DFT results

According to scalar-relativistic ωB97M-V, a free pair of neutral carbon and technetium atoms (lowest-energy state found, with respect to the isolated atoms) (remark: not checked against measurements) has a potential energy of interaction with the atoms 0.45 Å apart of 729.4 eV, a potential energy of interaction with the atoms 0.5 Å apart of 540.1 eV, a potential energy of interaction with the atoms 0.6 Å apart of 308.4 eV, a potential energy of interaction with the atoms 0.7 Å apart of 177.2 eV, a potential energy of interaction with the atoms 0.8 Å apart of 100.3 eV and a potential energy of interaction with the atoms 0.9 Å apart of 54.27 eV.

According to scalar-relativistic MP2, a free pair of neutral magnesium and niobium atoms (lowest-energy state found, with respect to the isolated atoms) (remark: not checked against measurements) has a potential energy of interaction with the atoms 0.9 Å apart of 141.9 eV, a potential energy of interaction with the atoms 1 Å apart of 97.43 eV, a potential energy of interaction with the atoms 1.1 Å apart of 66.06 eV, a potential energy of interaction with the atoms 1.2 Å apart of 44.36 eV, a potential energy of interaction with the atoms 1.3 Å apart of 29.90 eV and a potential energy of interaction with the atoms 1.4 Å apart of 20.36 eV.